{"compound": "IrIn2", "space_group": "Fm-3m", "system": "neutral Ir interstitial, 24-atom cell, Ir-rich", "method": "DFT (r2SCAN)", "E_f [eV]": -0.09}
{"compound": "Pt2Sn3", "space_group": "P63/mmc", "system": "Ge substituting for Pt, 25% Ge", "method": "DFT (r2SCAN)", "near-Fermi-level density of states (DOS, window half-width ≈ 0.4 eV) [states/eV per atom]": 0.384}
{"compound": "ZrCu5", "space_group": "P6/mmm", "method": "DFT (PBEsol)", "near-Fermi-level density of states (DOS, window half-width ≈ 0.4 eV) [states/eV per atom]": 0.699}
{"compound": "SnCuAg2Se4", "space_group": "I-42m", "system": "(100) surface, 14.2 Å slab", "method": "hybrid DFT (HSE06)", "calculated band-gap energy [eV]": 0.00}